Computed values

According to LAK, FePtNi2 [Pmm2] (+1.5% uniaxial strain along [100], other dimensions held) has an average DOS within approximately ±0.4 eV of the Fermi level of 0.528 states/eV per atom, a spin polarization around the Fermi energy of -52.91 % and a maximum local spin moment of 3.445 μ_B.